DFT results

AgCuCdGeSe<sub>4</sub> (#82), strontium at the silver position, at the defect's most favorable μ limit | r2SCAN+rVV10 with HSE06 band edges (remark: further charges may be stable) | formation energy for E<sub>F</sub> in the middle of the band gap 1.55 eV
TeO<sub>2</sub> (#15), hydrogen interstitial | r2SCAN+rVV10 with HSE06 band edges | PL FWHM (300 K, hole capture, initial charge 0) 0.70 eV
Ba5SnTe6 (C2/m), Sb on Sn's site | r2SCAN+rVV10 with HSE06 band edges (remark: further charges may be stable) | (+1/-1) transition level above the valence band 1.66 eV | (+1/-1) transition level below the conduction band 0.64 eV | (-1/-2) double acceptor level above the valence band 1.98 eV | (-1/-2) double acceptor level below the conduction band 0.32 eV | (-2/-3) triple acceptor level above the valence band 2.01 eV | (-2/-3) triple acceptor level below the conduction band 0.28 eV
Mn<sub>3</sub>Nb(PO<sub>4</sub>)<sub>4</sub> (#1), (101) facet, terminated by 2 O over O, from the bulk band edges | r2SCAN+U | electron affinity χ 6.6 eV
CuHg2GaTe4 (I-4) | r2SCAN+rVV10 | formation energy from the elements -0.2 eV/atom
PbFe<sub>2</sub>(AsO<sub>4</sub>)<sub>2</sub>(OH)<sub>2</sub> (#12), (201) facet, terminated by O over 2 O | r2SCAN+U | surface energy γ 0.5 J/m^2
GdAl<sub>3</sub> (#166), (10-11) facet, terminated by half a layer of GdAl over Gd | r²SCAN | surface energy γ 1.3 J/m^2
MgRh<sub>2</sub>SnO<sub>6</sub> (#146), (0001) facet, terminated by Rh over 3 O and Mg, from the bulk band edges | r²SCAN | ionization potential 6.0 eV
Sr3In2P4 (Pnnm), Dy on Sr's site, site 2a at 0 0 0, in the growth that favours it most | r2SCAN+rVV10 with HSE06 band edges | charge-state +1 formation energy (E<sub>F</sub> at the VB maximum) -0.23 eV | charge-state 0 formation energy (E<sub>F</sub> at the VB maximum) 1.09 eV
Ba<sub>2</sub>PdP<sub>3</sub> (#14), (100) facet, terminated by Ba over 2 P | r2SCAN+rVV10 | directionally averaged tensile surface stress 0.8 N/m
perovskite YTiO<sub>3</sub>, (100) facet, terminated by 2 O over Y | r²SCAN | outward relaxation of surface O atoms relative to the slab center -0.22 Å
Pb<sub>2</sub>HgO<sub>2</sub>I<sub>2</sub> (#12) | r2SCAN+rVV10 | 1L electron affinity 3.42 eV | overall nucleus-to-nucleus thickness of the 2D sheet 5.03 Å | interlayer spacing in the crystal 7.23 Å | shortest interlayer contact distance d<sub>min</sub> 3.85 Å
ThNiSn (#216), (111) facet, terminated by Th over Ni, from the bulk band edges | HSE06 | ionization potential 2.8 eV
RbPaS<sub>3</sub> (#221), fluorine at the sulfur position | r2SCAN+rVV10 with HSE06 band edges | number of unpaired electrons per defect of charge +1 0.00 | number of unpaired electrons per defect of charge 0 1
forsterite (Mg2SiO4) (Pnma), (100) surface, ending in Mg over 2 O | r²SCAN | E − E<sub>VBM</sub> of occupied surface states 0.12 eV | E<sub>CBM</sub> − E<sub>SS</sub> (lowest unoccupied surface state) 0.89 eV | directionally averaged tensile surface stress -2.0 N/m
yavapaiite-type BaGe(PO<sub>4</sub>)<sub>2</sub>, nitrogen at the oxygen position, 8j, frac. coords. 0.02 0.25 0.32 | r2SCAN with HSE06 band edges (remark: further charges may be stable) | (0/-1) acceptor level above the valence band 2.72 eV | (0/-1) acceptor level below the conduction band 3.82 eV
luzonite-type In<sub>0.25</sub>Ga<sub>0.75</sub>P (#215), antisite phosphorus on the indium sublattice | DD-RSH-CAM | (+2/+1) double donor level above the valence band 1.30 eV | (+2/+1) double donor level below the conduction band 0.85 eV | (+1/0) donor level above the valence band 1.32 eV | (+1/0) donor level below the conduction band 0.83 eV | (0/-1) acceptor level above the valence band 2.07 eV | (0/-1) acceptor level below the conduction band 0.08 eV
BaGe<sub>4</sub>O<sub>9</sub> (#150), germanium interstitial | r2SCAN with HSE06 band edges (remark: further charges may be stable) | no-phonon line energy for hole trapping by the defect in charge state +3 2.67 eV | lattice relaxation energy for hole capture by the +3 charge state 1.86 eV | average phonon energy ⟨ħω⟩ for hole trapping at a defect of charge +3 49 meV | Huang–Rhys factor (lower bound) for hole capture in the +3 charge state 37.8 | classical energy barrier for hole capture by multiphonon emission at charge +3 0.09 eV
Zn<sub>2</sub>InTaN<sub>4</sub> (#31), (110) facet, terminated by In over N, from the bulk band edges | r²SCAN | ionization potential 5.4 eV
Nb<sub>9</sub>PdAs<sub>7</sub> (#174), (21-30) facet, terminated by Nb (out of Nb<sub>2</sub>As) over As | r²SCAN | vacuum work function 4.1 eV
stannite Cu<sub>2</sub>HgGeS<sub>4</sub>, self-localized hole | r²SCAN (remark: no self-trapped carrier was found) | E<sub>trap</sub> 0.00 eV
Sr<sub>2</sub>GaAlSe<sub>5</sub> (#36), antisite aluminum on the gallium sublattice, at the defect's most favorable μ limit | r2SCAN+rVV10 with HSE06 band edges | formation energy for E<sub>F</sub> in the middle of the band gap 0.02 eV
Ga<sub>2</sub>Si<sub>2</sub>O<sub>7</sub> (#14), (001) facet, terminated by half a layer of O over GaO | r²SCAN | E − E<sub>VBM</sub> of occupied surface states 1.32 eV | directionally averaged tensile surface stress 1.2 N/m
B0.625Ga0.375N (P63/mmc), random alloy | r2SCAN+rVV10 (remark: The cell didn't keep the structure that is given, since its atoms moved up to 1.1 Å from their sites, so its values are those of a distorted form) | mixing enthalpy ΔH<sub>mix</sub> 215.5 meV/atom | regular-solution interaction parameter 1.839 eV per shared site | crystallographic density D<sub>x</sub> 3.82 g/cm^3 | volume in excess of the Vegard's law prediction 3.0 %